Computed values

Within PBEsol ΔSCF on r2SCAN+rVV10 geometries, a surface Co atom (bonded to 12 Co; 2.0 Å below the surface's top heavy atom; one of 16 alike) of 1 ML H(fcc)/Co(0001) (remark: its calibration, in a metal, may not carry over; about the mean of a spin-split line) is found to have a Co 2p3/2 binding energy (referenced to the Fermi level, calibrated to one measured line) of 778.34 eV.

Within r2SCAN ΔSCF on r2SCAN+rVV10 geometries, a surface Co atom (bonded to 7 Si, and to Hf of the adsorbate; 0.6 Å below the adsorbate-free surface's top heavy atom; one of 3 alike) beside intact adsorbed Hf(NMe2)4 on Si-terminated bare CoSi2(111) surface (outermost trilayer Si-Co-Si) (coverage 0.91 per nm²) (remark: its lab check passed, but had no case like this; its calibration, in a metal, may not carry over) is found to have a Co 2p3/2 binding energy (referenced to the Fermi level, calibrated to one measured line) of 778.37 eV.